compound & space group & case & theory & remark & result \\
\hline
InAl3As4 & P-43m & Ti on In's site, an ordered alloy & G₀W₀@r2SCAN + r2SCAN relaxation energies & less sure for a partly filled d or f shell; not converged with the cell's size; not checked against measurements & (0/+1) thermodynamic transition level above the valence band edge 1.13 eV \\
rutile GeO2 & P42/mnm & Ru on Ge's site & DD-RSH-CAM & less sure for a partly filled d or f shell; a charge may not be stable; the host's gap may be too wide & (+1/+2) thermodynamic transition level above the valence band edge 0.30 eV; (+1/+2) thermodynamic transition level below the conduction band edge 4.89 eV \\
GaAlSb2 & P-4m2 & Pt on Ga's site, an ordered alloy & DD-RSH-CAM & spin-orbit coupling matters here, and is left out; less sure for a partly filled d or f shell; a charge may not be stable & (−2/−1) thermodynamic transition level above the valence band edge 0.92 eV; (−2/−1) thermodynamic transition level below the conduction band edge 0.24 eV \\
C-type Sc2O3 & - & palladium-on-scandium substitution (Pd_Sc), Wyckoff 8a site, 6-fold coordinated by O, mean neighbour distance 2.12 Å & DD-RSH-CAM & less sure for a partly filled d or f shell; the host's gap may be too wide & (−2/−1) thermodynamic transition level above the valence band edge 5.06 eV; (−2/−1) thermodynamic transition level below the conduction band edge 2.22 eV; (−3/−2) thermodynamic transition level above the valence band edge 5.85 eV; (−3/−2) thermodynamic transition level below the conduction band edge 1.42 eV \\
1T-HfS2 & P-3m1 & interstitial nitrogen atom (N_i) & G₀W₀@r2SCAN + r2SCAN+rVV10 relaxation energies & a lower state may be missing; a charge may not be stable; not converged with the cell's size; not checked against measurements & (0/+1) thermodynamic transition level above the valence band edge 0.39 eV; acceptor ionization energy (−1/0) 0.28 eV \\
diamond cubic Si & Fd-3m & germanium-nitrogen pair (Ge_Si–N_Si), spin-polarized, total moment 0 μB at charge state +1 and 1 μB at charge state 0 & HISS & this method missed its lab check & (0/+1) thermodynamic transition level above the valence band edge 0.40 eV; donor ionization energy (0/+1) 1.03 eV \\
ordered In0.75Al0.25As & P-43m & interstitial gold atom (Au_i), alloy with an ordered atomic arrangement & r2SCAN+rVV10 with HSE06 band edges + a hydrogenic model with r2SCAN's band mass & a lower state may be missing; spin-orbit coupling matters here, and is left out; less sure for a partly filled d or f shell & (0/+1) thermodynamic transition level above the valence band edge 1.03 eV; donor ionization energy (0/+1) 0.00 eV \\
clausthalite (PbSe) & - & interstitial nitrogen atom (N_i) & r2SCAN+rVV10 with HSE06 band edges + a hydrogenic model with r2SCAN's band mass & a lower state may be missing; spin-orbit coupling matters here, and is left out; this method missed its lab check & acceptor ionization energy (−1/0) 0.00 eV; (−1/0) thermodynamic transition level below the conduction band edge 0.72 eV \\
2H-MoSe2 & P63/mmc & Bi on Mo's site & r2SCAN+rVV10 with HSE06 band edges & spin-orbit coupling matters here, and is left out; a charge may not be stable; this method missed its lab check & (0/+1) thermodynamic transition level above the valence band edge 0.09 eV; donor ionization energy (0/+1) 1.30 eV \\
4H-SiC & - & phosphorus-carbon pair (P_C–C_i), cubic-like C lattice site (k), N↑ − N↓ = 1 at charge +2 and 0 at charge +1 (moments in μB), local-minimum but not lowest-energy structure at charge +1 & r2SCAN & the pair isn't bound at some charges; this method missed its lab check & (+1/+2) thermodynamic transition level above the valence band edge 0.87 eV; (+1/+2) thermodynamic transition level below the conduction band edge 1.74 eV \\
Cl_Se in free-standing monolayer InSe & - & - & rev-vdW-DF2 & such values missed their lab check & (−1/+1) thermodynamic transition level above the valence band edge 1.42 eV; (−1/+1) thermodynamic transition level below the conduction band edge 0.04 eV; vacuum-referenced (+1/-1) charge transition level -4.74 eV \\
galena (PbS) & Fm-3m & Sb on S's site & HSE06 + a hydrogenic model with r2SCAN's band mass & spin-orbit coupling matters here, and is left out; this method missed its lab check & acceptor ionization energy (−1/0) 0.00 eV; (−1/0) thermodynamic transition level below the conduction band edge 0.80 eV \\
an adatom of Al on free-standing monolayer SnO & - & - & dielectric-dependent range-separated hybrid r2SCAN & the defect holds the carrier little better than the perfect sheet does; the same atoms are lower as another defect; such values missed their lab check & (+1/+2) thermodynamic transition level above the valence band edge 0.82 eV; (+1/+2) thermodynamic transition level below the conduction band edge 4.80 eV; vacuum-referenced (+2/+1) charge transition level -6.23 eV \\
HfZrO4 & Pc & Ti on Hf's site, net spin 1 μB at charge +1 and 0 μB at charge 0 & DD-r2SCAN & the same atoms are lower as another defect; the host itself traps this carrier about as well & (0/+1) thermodynamic transition level above the valence band edge 0.93 eV; donor ionization energy (0/+1) 5.40 eV \\
A-type La2O3 & - & chromium-on-lanthanum substitution (Cr_La), spin-polarized, total moment 5 μB at charge state -2 and 4 μB at charge state -3 & HISS & one charge is never the lowest (negative U); the spin is unsure; it has rearranged away from the named sites; this method missed its lab check & (−3/−2) thermodynamic transition level above the valence band edge 5.46 eV; (−3/−2) thermodynamic transition level below the conduction band edge 0.43 eV \\
rutile (TiO2) & - & scandium-on-titanium substitution (Sc_Ti) & DD-RSH-CAM & less sure for a partly filled d or f shell; set by a bond between the host's own atoms, which hardly bind the guest; this method missed its lab check & (−1/+1) thermodynamic transition level above the valence band edge 0.78 eV \\
ordered In0.125Al0.875N & Cm & magnesium-on-aluminum substitution (Mg_Al), alloy with ordered site occupancy, 2a crystallographic site with 4 adjacent nitrogen atoms, 1.91 Å away on average & DD-RSH-CAM & this method missed its lab check & (0/+1) thermodynamic transition level above the valence band edge 0.45 eV; donor ionization energy (0/+1) 4.77 eV \\
Ga7AlAs8 & F-43m & Ge on Al's site, an ordered alloy & r2SCAN with HSE06 band edges + a hydrogenic model with r2SCAN's band mass & spin-orbit coupling matters here, and is left out; this method missed its lab check & (0/+1) thermodynamic transition level above the valence band edge 1.48 eV; donor ionization energy (0/+1) 0.01 eV \\
ZrSiO4 & I41/amd & silicon vacancy defect (Vac_Si), total spin moment of 0 μB in the -2 charge state and 1 μB in the -3 charge state, with a metastable structure in the -3 charge state & HSE06 & one charge is never the lowest (negative U) & (−3/−2) thermodynamic transition level above the valence band edge 5.78 eV; (−3/−2) thermodynamic transition level below the conduction band edge 0.68 eV \\
wurtzite GaN & - & germanium-lithium pair (Ge_Ga–Li_Ga), lowest-energy configuration for each charge state & HSE06 & not checked against measurements & acceptor ionization energy (−1/0) 0.83 eV; rate of change with pressure of ET − EV for the (0/-1) level -9 meV/GPa; pressure coefficient of EC − ε(0/-1) 47 meV/GPa \\
atomic Y incorporated interstitially in a-C:H ([H] = 36 at.%) & - & mean of per-cell minimum-energy sites & r2SCAN & not checked against measurements; the glass is a bond-switching model; an electronic state is unsure; charge or spin leaves the guest in some cells; inside a band & (+1/+2) thermodynamic transition level above the valence band edge -0.71 eV \\
zinc-blende ZnSe & F-43m & Bi on Se's site & r2SCAN with HSE06 band edges & spin-orbit coupling matters here, and is left out; a charge may not be stable; the host's gap may be too narrow; this method missed its lab check & (+1/+2) thermodynamic transition level above the valence band edge 0.05 eV; (+1/+2) thermodynamic transition level below the conduction band edge 2.37 eV \\
HfSiO4 & I41/amd & N on O's site & r2SCAN with HSE06 band edges & an unsure finite-size correction; the host's gap may be too narrow; this method missed its lab check & (0/+4) thermodynamic transition level above the valence band edge 1.37 eV; (0/+4) thermodynamic transition level below the conduction band edge 5.88 eV \\
HfO2 & Pca21 & carbon-nitrogen pair (C_O–N_O), lowest-energy configuration for each charge state & HSE06 & its two charges lie on unlike sites or axes; not checked against measurements & (+1/+3) thermodynamic transition level above the valence band edge 2.90 eV; rate of change with pressure of ET − EV for the (+3/+1) level -7 meV/GPa; pressure coefficient of EC − ε(+3/+1) 16 meV/GPa \\
bixbyite Y2O3 & - & native oxygen interstitial (O_i), spin-polarized, total moment 0 μB at charge state +2 and 1 μB at charge state +1 & HISS & the host itself traps this carrier about as well; this method missed its lab check & (+1/+2) thermodynamic transition level above the valence band edge 0.94 eV; (+1/+2) thermodynamic transition level below the conduction band edge 5.48 eV \\
ordered Ga0.125Al0.875N & Cm & vanadium-on-aluminum substitution, chemically ordered alloy, 4b site, 4 N neighbors, mean bond length 1.89 Å & DD-RSH-CAM & less sure for a partly filled d or f shell; this method missed its lab check & (+1/+2) thermodynamic transition level above the valence band edge 1.31 eV; (+1/+2) thermodynamic transition level below the conduction band edge 4.67 eV; (0/+1) thermodynamic transition level above the valence band edge 2.32 eV; donor ionization energy (0/+1) 3.67 eV; acceptor ionization energy (−1/0) 5.15 eV; (−1/0) thermodynamic transition level below the conduction band edge 0.84 eV \\
CuAu-ordered Ga0.5Al0.5As & P-4m2 & palladium-on-aluminum substitution (Pd_Al), alloy with an ordered atomic arrangement & DD-RSH-CAM & less sure for a partly filled d or f shell & (0/+1) thermodynamic transition level above the valence band edge 0.18 eV; donor ionization energy (0/+1) 1.84 eV; acceptor ionization energy (−1/0) 0.83 eV; (−1/0) thermodynamic transition level below the conduction band edge 1.18 eV; (−2/−1) thermodynamic transition level above the valence band edge 1.47 eV; (−2/−1) thermodynamic transition level below the conduction band edge 0.54 eV \\
ordered Mg0.125Zn0.875Se & F-43m & silicon-on-selenium substitution (Si_Se), site 16e of an ordered alloy, 4 Zn neighbours, ⟨d⟩ = 2.47 Å & HSE06 & the host's gap may be too narrow & (−2/−1) thermodynamic transition level above the valence band edge 2.05 eV; (−2/−1) thermodynamic transition level below the conduction band edge 0.44 eV \\
Si2CN4 & Aea2 & barium-on-silicon substitution (Ba_Si) & r2SCAN with HSE06 band edges & the host's gap may be too narrow & acceptor ionization energy (−1/0) 1.36 eV; (−1/0) thermodynamic transition level below the conduction band edge 4.41 eV; (−2/−1) thermodynamic transition level above the valence band edge 2.17 eV; (−2/−1) thermodynamic transition level below the conduction band edge 3.60 eV \\
ordered ZnSe0.25S0.75 & P-43m & tin-on-sulfur substitution (Sn_S), alloy with an ordered atomic arrangement & DD-RSH-CAM & - & acceptor ionization energy (−1/0) 2.67 eV; (−1/0) thermodynamic transition level below the conduction band edge 1.04 eV; (−2/−1) thermodynamic transition level above the valence band edge 3.28 eV; (−2/−1) thermodynamic transition level below the conduction band edge 0.43 eV \\
monoclinic ZrO2 & - & carbon-titanium pair (C_O–Ti_Zr), lowest-energy configuration for each charge state & r2SCAN & its two charges lie on unlike sites or axes; not checked against measurements & (+2/+4) thermodynamic transition level above the valence band edge 1.71 eV; rate of change with pressure of ET − EV for the (+4/+2) level -29 meV/GPa; pressure coefficient of EC − ε(+4/+2) 29 meV/GPa \\
silicon adatom on a single layer of WSi2N4 in vacuum, with no substrate & - & - & dielectric-dependent range-separated hybrid r2SCAN & such values missed their lab check & (0/+1) thermodynamic transition level above the valence band edge 0.69 eV; donor ionization energy (0/+1) 2.57 eV; vacuum-referenced (+1/0) charge transition level -5.10 eV; acceptor ionization energy (−1/0) 2.50 eV; (−1/0) thermodynamic transition level below the conduction band edge 0.76 eV; vacuum-referenced (0/-1) charge transition level -3.29 eV \\